α-cristobalite SiO2(101) with 4.9 single silanols per nm², reaction O-SiH3* + N2H4 → O-SiH2(NHNH2)* + H2 (co-reactant's ligand exchange; following O-H* + SiH3(NiPr2) → O-SiH3* + HNiPr2; the grafted Si is bonded to one O of the surface), 1.63 nm² cell by transition-state theory on ωB97M-V//r²SCAN+rVV10 with a CCSD(T) cluster correction (remark: r2SCAN+rVV10 missed its lab check on barriers; a higher saddle may lie on the way) -> log10 of the rate of crossing the barrier in s⁻¹ (from the gas at 1 Torr, per free site, 100 °C) -9.4, log10 of the rate of crossing the barrier in s⁻¹ (from the gas at 1 Torr, per free site, 200 °C) -7.4, log10 of the rate of crossing the barrier in s⁻¹ (from the gas at 1 Torr, per free site, 300 °C) -6.1, log10 of the rate of crossing the barrier in s⁻¹ (from the gas at 1 Torr, per free site, 400 °C) -5.2, log10 of the rate constant of crossing the barrier in s⁻¹ (from the adsorbed state, 100 °C) -8.1, log10 of the rate constant of crossing the barrier in s⁻¹ (from the adsorbed state, 200 °C) -3.9